Simulation summary

Within DFT-r2SCAN, ZnAl2B6 (P6/mmm) is found to have a D_calc of 3.942 g/cm^3, an average nearest-neighbor distance ⟨dNN⟩ of 1.941 Å, an a of 5.220 Å, a c-axis lattice parameter of 3.288 Å and a mean Zn-site bond distance (CN = 12) of 2.403 Å.
Within DFT-r2SCAN, La3ZrO (Pm-3m) is found to have a D_calc of 6.591 g/cm^3, an average nearest-neighbor distance ⟨dNN⟩ of 2.757 Å, an a of 5.092 Å and a mean Zr-site bond distance (CN = 12) of 3.600 Å.
Sr2Cu (Pnnm) was studied in DFT-r2SCAN, where its D_calc equals 3.280 g/cm^3, its average nearest-neighbor distance ⟨dNN⟩ equals 3.087 Å, its a equals 7.209 Å, its cell length b equals 7.540 Å, its c-axis lattice parameter equals 4.448 Å and its mean Cu-site bond distance (CN = 6) equals 3.097 Å.
CuGaTe2 (R-3m) was studied in DFT-r2SCAN, where its D_calc equals 7.142 g/cm^3, its average nearest-neighbor distance ⟨dNN⟩ equals 2.800 Å, its a equals 4.007 Å, its c-axis lattice parameter equals 19.49 Å and its mean Cu-site bond distance (CN = 6) equals 2.772 Å. In the lab, CuGaTe2 (chalcopyrite, I-42d) shows a density of 5.99 g/cm³.